Calculated properties

RPBE//r2SCAN+rVV10 predicts that the reaction H2 → H* + H* on clean molybdenum (110) surface (surface cell area 1.12 nm²) (remark: not checked against measurements) has a ΔE$_{rxn}$ (separated reactants → adsorbed products) of -1.15 eV. optB88-vdW//r2SCAN+rVV10 gives the reaction Hf(OiPr)4 → C12H27HfO4* + H* (by C-H scission; Hf(OiPr)4 = tetraisopropoxohafnium) on clean TiSi$_{2}$(001) with the C54 structure (surface cell area 1.57 nm²) (remark: not checked against measurements; the slab has a lower form) a ΔE$_{rxn}$ (separated reactants → adsorbed products) of -3.20 eV.